formula, space group, case, method, remark, result
AlSc, "Pm-3m, No. 221", "Sc randomly substituted for Al, concentration 12% on the aluminum sublattice, 6.1 per 100 sites overall, frozen ions, orientationally averaged", PBEsol + Kubo-Greenwood, "not checked against measurements; run without spin, though such a defect may be magnetic", residual electrical resistivity 136 micro-ohm cm; residual resistivity per unit defect concentration 22 μΩ cm per % of sites
TiN, Fm-3m, "randomly placed C atoms on N sites, 5.8 per 100 lattice sites, or 12% of the N sites, atoms at rest, averaged over directions", PBEsol + Kubo-Greenwood, not checked against measurements, residual electrical resistivity 3.7 micro-ohm cm; residual resistivity per unit defect concentration 0.64 μΩ cm per % of sites
VSi2, "P6_222, No. 180", "anti-site disordering, degree of long-range order η = 0.90, 1 for perfect order, 0 for a random alloy, no lattice vibrations, isotropic average", LDA + Kubo-Greenwood on PBEsol geometries, "not checked against measurements; the host has few or slow carriers, so it may be off severalfold", residual electrical resistivity 150 micro-ohm cm
HfN, Fm-3m, "randomly placed Cl atoms on N sites, 2.9 per 100 lattice sites, or 6% of the N sites, atoms at rest, averaged over directions", PBEsol + Kubo-Greenwood, not checked against measurements, residual electrical resistivity 15.2 micro-ohm cm; residual resistivity per unit defect concentration 5.3 μΩ cm per % of sites
Ni2Al3, P-3m1, "antisite disorder, long-range order parameter 0.75, where 1 is ordered and 0 random, atoms at rest, averaged over directions", PBEsol + Kubo-Greenwood, not checked against measurements, residual electrical resistivity 65.9 micro-ohm cm
AlIr, "Pm-3m, No. 221", "H atoms dispersed at random in the lattice interstices, concentration of 2.8 per 100 host sites, no thermal vibrations, isotropic average", PBEsol + Kubo-Greenwood, "not checked against measurements; over 15% unsure, as the sampled cells differ; the extrapolation to zero broadening is over 20% unsure; spin-orbit coupling, which is left out, would probably raise it", residual electrical resistivity 20.9 micro-ohm cm; residual resistivity per unit defect concentration 7.4 μΩ cm per % of sites
PtSi, "Pnma, No. 62", "Pt randomly substituted for Si, concentration 6% on the silicon sublattice, 3.0 per 100 sites overall, frozen ions, orientationally averaged", LDA + Kubo-Greenwood on PBEsol geometries, not checked against measurements; the perfect host distorts too; part may come from the host's own distortion, residual electrical resistivity 47.4 micro-ohm cm; residual resistivity per unit defect concentration 16 μΩ cm per % of sites
TiC, "Fm-3m, No. 225", "random vacancies on the C sublattice, concentration 12% on the carbon sublattice, 5.8 per 100 sites overall, frozen ions, orientationally averaged", PBEsol + Kubo-Greenwood, not checked against measurements, residual electrical resistivity 201 micro-ohm cm; residual resistivity per unit defect concentration 35 μΩ cm per % of sites